DFT results

With PBEsol+SOC, we obtain for the (001) surface plane of SnTiZr (space group I4/mmm) (slab thickness = 7.8 Å) a net spin moment of 0.2 μ_B/atom.
Calculations on the (110) surface plane of Ru₃NbGe₂ (space group P4/mmm) (slab thickness = 10.6 Å) with r²SCAN yield a calculated bandgap of 0.0 eV.